Simulation summary

aqueous-phase silicon–oxygen bond scission by HF with H3O⁺ participation in silicon oxynitride modeled as the SiF3-OSi(NH2)3 cluster, 3 more waters included explicitly, 1 mol dm⁻³ etchant with its components already associated, proceeds associatively by ωB97M-V/C-PCM//B3LYP-D4 (remark: this method missed its lab check) => largest free energy barrier at 25 °C measured from the reactants or any preceding minimum 44.1 kJ mol⁻¹, log10 of the pseudo-first-order Eyring rate constant per bond in s⁻¹ at 25 °C and 1 mol/L preassociated etchant 5.1
monoclinic HfO2 (P21/c), Fe on Hf's site, charge +1, spin 5/2, about C1 symmetry, nucleus: O with 1 Fe at 2.21 Å and 2 Hf at 2.21 to 2.25 Å, 2.21 Å from the atom with the most spin by DD-PBE0 on HSE06 geometries => isotropic ¹⁷O hyperfine constant A_iso -18.1 MHz, anisotropic ¹⁷O hyperfine coupling constant b (A∥ = a + 2b) -24.0 MHz, electric quadrupole interaction constant eQV_zz/h of O-17 -14.3 MHz, Voronoi spin population of the atom 0.932 electrons